Computed values

According to r²SCAN, the amorphous Sn$_{0.9}$Ta$_{0.1}$O$_{2.05}$/GaN heterojunction (remark: a learned potential made the glass) has a volumetric mass density of the gate dielectric of 6.238 g/cm3 and an insulator's high-frequency relative permittivity ε$_∞$ of 3.985. According to HSE06, oxygen replacing carbon at the interface of TiC(111) with 4H-SiC(000-1) (3.05×10¹⁴ atoms/cm²) (remark: the cell has a built-in field; a lone dopant may differ; an idealized interface; the same calculation in r2SCAN failed its lab check on Si and Ge) has a Schottky barrier height for electrons, φ$_{Bn}$ of 0.57 eV and a Schottky barrier height to p-type material, φ$_{Bp}$ of 2.57 eV. At the r²SCAN+rVV10 with HSE06 band edges level, a film of 4H SiC(10-10) on cubic Ca$_3$SnO(100) shows a valence-band edge of SiC above that of Ca$_3$SnO of -2.33 eV and a conduction-band edge of SiC above that of Ca$_3$SnO of 0.57 eV. At the dielectric-dependent PBE0 level, the amorphous B$_{0.5}$Si$_{0.5}$O$_{0.7}$N$_{0.7}$/4H-SiC heterojunction (remark: a learned potential made the glass) shows a computed energy gap of the insulator of 6.716 eV. At the r²SCAN+rVV10 level, the 4H-type SiC(11−20)/Ga(010) interface (remark: this method failed its lab check) shows a W$_{sep}$ of 2.37 J/m^2 and a min(W$_{sep}$, 2γ_metal) of 2.37 J/m^2. Experimentally, Ga on SiC has a work of adhesion of 0.35 J/m² (1073 K, liquid metal). According to HSE06+SOC, the CdS/In$_{0.75}$Ga$_{0.25}$P heterojunction on a (110) InP substrate has a valence-band edge of CdS above that of In$_{0.75}$Ga$_{0.25}$P of -0.988 eV, a computed bandgap of CdS of 2.087 eV and a computed bandgap of In$_{0.75}$Ga$_{0.25}$P of 1.262 eV. According to r²SCAN+rVV10, a cubic Rh(100)/trigonal Ni$_2$In$_3$(10-10) stack has a W$_{sep}$ of 3.77 J/m^2, a minimum atom–atom distance between film and substrate of 2.52 angstrom and a Φ(Rh) − Φ(Ni$_2$In$_3$) of 0.89 eV. At the dielectric-dependent PBE0 level, the amorphous Mg$_{0.8}$Si$_{0.2}$O$_{1.2}$/monolayer MoSe$_2$ heterojunction (remark: a learned potential made the glass; this method failed its lab check) shows a computed energy gap of the insulator of 6.615 eV. According to r²SCAN+rVV10 with HSE06 band edges, the PtSeTe/MoSe$_2$ vdW heterojunction (remark: this method failed a lab check: barrier for holes) has a valence-band edge of MoSe$_2$ above that of PtSeTe of -0.734 eV. According to r²SCAN+rVV10 with HSE06 band edges, a film of trigonal Ge$_2$Sb$_2$Te$_5$(0001) on hexagonal Sr$_3$GaN$_3$(0001) has a valence-band edge of Ge$_2$Sb$_2$Te$_5$ above that of Sr$_3$GaN$_3$ of 0.37 eV and a conduction-band edge of Ge$_2$Sb$_2$Te$_5$ above that of Sr$_3$GaN$_3$ of -0.72 eV. At the r²SCAN+rVV10 level, a tetragonal SnO(001)/tetragonal Ba$_2$SnO$_4$(001) stack shows a W$_{sep}$ of 0.28 J/m^2, a minimum atom–atom distance between film and substrate of 3.64 angstrom and an interfacial dipole shift of 0.42 eV. According to r²SCAN+rVV10, molybdenum(110) [Im3̄m] on an Ag₂BaSnSe₄(100) [I222] substrate (remark: this method failed a lab check: work of separation) has a W$_{sep}$ of 2.19 J/m^2. At the HSE06+SOC level, the GaAs/In$_{0.3125}$Ga$_{0.6875}$As$_{0.1875}$P$_{0.8125}$ heterojunction on a (001) GaAs substrate shows a conduction-band edge of In$_{0.3125}$Ga$_{0.6875}$As$_{0.1875}$P$_{0.8125}$ above that of GaAs of 0.172 eV, a valence-band edge of GaAs above that of In$_{0.3125}$Ga$_{0.6875}$As$_{0.1875}$P$_{0.8125}$ of 0.315 eV, a computed bandgap of GaAs of 1.304 eV and a computed bandgap of In$_{0.3125}$Ga$_{0.6875}$As$_{0.1875}$P$_{0.8125}$ of 1.790 eV. At the r²SCAN+rVV10 level, an orthorhombic Ti$_3$B$_4$(001)/cubic ScAuSn(110) stack (remark: this method failed a lab check: work of separation) shows a W$_{sep}$ of 2.53 J/m^2. At the r²SCAN+rVV10 level, F-43m ZnS(110) on Pnma LaRhO3(100) shows a W$_{sep}$ of 1.66 J/m^2, a minimum atom–atom distance between film and substrate of 2.05 angstrom and an interfacial dipole shift of 0.36 eV. At the HSE06 level, interfacial Al occupying Ga or In lattice sites in the In$_{0.25}$Ga$_{0.75}$As/GaAs(001) heterostructure (1.56×10¹⁴ atoms/cm²) shows an energy for Ga-site substitution in the GaAs interior with respect to the main interfacial site of 0.03 eV, an energy on the Ga site in the first atomic layer of GaAs relative to the main interface site of 0.02 eV, a site energy when replacing gallium in the second atomic layer of In$_{0.25}$Ga$_{0.75}$As, with the main interface site taken as zero of 0.00 eV and an energy for Ga-site substitution in the In$_{0.25}$Ga$_{0.75}$As interior with respect to the main interfacial site of 0.00 eV. At the r²SCAN level, the largely disordered PdY/amorphous ZrO$_2$ interface (remark: a learned potential made the glass; this method failed its lab check) shows an EWF of 3.460 eV. According to HSE06+SOC, the In$_{0.1875}$Al$_{0.375}$Ga$_{0.4375}$As/InP heterojunction on a (001) InP substrate has a conduction-band edge of InP above that of In$_{0.1875}$Al$_{0.375}$Ga$_{0.4375}$As of -0.160 eV, a valence-band edge of In$_{0.1875}$Al$_{0.375}$Ga$_{0.4375}$As above that of InP of 0.333 eV, a computed bandgap of In$_{0.1875}$Al$_{0.375}$Ga$_{0.4375}$As of 1.210 eV and a computed bandgap of InP of 1.384 eV. At the HSE06+SOC level, the CdS$_{0.5625}$Se$_{0.4375}$/Hg$_{0.6875}$Mg$_{0.3125}$S heterojunction on a (001) InP substrate shows a conduction-band edge of Hg$_{0.6875}$Mg$_{0.3125}$S above that of CdS$_{0.5625}$Se$_{0.4375}$ of -0.401 eV, a valence-band edge of CdS$_{0.5625}$Se$_{0.4375}$ above that of Hg$_{0.6875}$Mg$_{0.3125}$S of 0.004 eV, a computed bandgap of CdS$_{0.5625}$Se$_{0.4375}$ of 1.697 eV and a computed bandgap of Hg$_{0.6875}$Mg$_{0.3125}$S of 1.300 eV. According to r²SCAN+rVV10 with HSE06 band edges, P42/nmc HfO2(100) on Ia-3 Sc2O3(110) has a valence-band edge of HfO$_2$ above that of Sc$_2$O$_3$ of -0.05 eV and a conduction-band edge of HfO$_2$ above that of Sc$_2$O$_3$ of 0.57 eV. According to a dielectric-dependent hybrid+SOC, the K$_{0.5}$Na$_{0.5}$SbO$_3$/BaTiO$_3$ heterojunction on a (001) K$_{0.5}$Na$_{0.5}$SbO$_3$ substrate has a valence-band edge of K$_{0.5}$Na$_{0.5}$SbO$_3$ above that of BaTiO$_3$ of -0.945 eV, a computed bandgap of K$_{0.5}$Na$_{0.5}$SbO$_3$ of 2.577 eV and a computed bandgap of BaTiO$_3$ of 3.202 eV. According to r²SCAN+rVV10, a cubic ThN(111)/rhombohedral YOF(0001) stack (remark: this method failed a lab check: work of separation) has a W$_{sep}$ of 1.45 J/m^2. At the r²SCAN+rVV10 level, a hexagonal CuI(11-20)/tetragonal SrO$_2$(001) stack shows a W$_{sep}$ of 0.25 J/m^2, a minimum atom–atom distance between film and substrate of 3.35 angstrom and an interfacial dipole shift of 0.00 eV. At the r²SCAN with HSE06 band edges level, crystalline Nb3HfN4 on amorphous Al2O3 with 2 O/nm² between them (remark: a learned potential made the glass; doubtful) shows a p-type Schottky barrier of 4.079 eV. At the r²SCAN level, ScPd$_2$Ga/In$_2$AsP(110) shows a γ$_{int}$ of 0.15 J/m^2. According to r²SCAN+rVV10 with HSE06 band edges, P63/mmc Zn(0001) on Pn-3m Ag2O(110) (remark: this method failed a lab check: a barrier's change between two metals on one substrate) has an n-type Schottky barrier of 0.24 eV and a p-type Schottky barrier of 0.79 eV. According to r²SCAN+rVV10, monolayer SnO supported on CoSi$_2$(111) (remark: the sheet didn't stay whole) has an unrelaxed W$_{sep}$ of 1.248 J/m^2, a sheet-to-surface distance of 2.28 angstrom, a WF of the contact of 5.321 eV and a change in E$_{vac}$ after adding the 2D layer of -1.632 eV. At the HSE06+SOC level, the GaP$_{0.375}$Sb$_{0.625}$/GaAs$_{0.8125}$P$_{0.1875}$ heterojunction on a (001) GaAs substrate shows a conduction-band edge of GaAs$_{0.8125}$P$_{0.1875}$ above that of GaP$_{0.375}$Sb$_{0.625}$ of -0.157 eV, a valence-band edge of GaP$_{0.375}$Sb$_{0.625}$ above that of GaAs$_{0.8125}$P$_{0.1875}$ of 0.697 eV, a computed bandgap of GaP$_{0.375}$Sb$_{0.625}$ of 0.919 eV and a computed bandgap of GaAs$_{0.8125}$P$_{0.1875}$ of 1.459 eV. According to r²SCAN+rVV10, a trigonal SnS$_2$(0001)/cubic SnTe(100) stack has a W$_{sep}$ of 0.37 J/m^2, a minimum atom–atom distance between film and substrate of 3.32 angstrom and an interfacial dipole shift of 0.99 eV. At the r²SCAN+rVV10 with HSE06 band edges level, Be(0001) on LiCl(001) (rock salt structure) shows an n-type Schottky barrier of 5.17 eV. At the r²SCAN level, Nb$_4$N$_5$/InP(100) shows a γ$_{int}$ of 1.52 J/m^2. At the a dielectric-dependent hybrid+SOC level, the Sr$_{0.5}$Ca$_{0.5}$HfO$_3$/LaAl$_{0.25}$Sc$_{0.75}$O$_3$ heterojunction on a (001) Sr$_{0.5}$Ca$_{0.5}$HfO$_3$ substrate (remark: this method failed a lab check: barrier for electrons) shows a conduction-band edge of LaAl$_{0.25}$Sc$_{0.75}$O$_3$ above that of Sr$_{0.5}$Ca$_{0.5}$HfO$_3$ of 0.219 eV.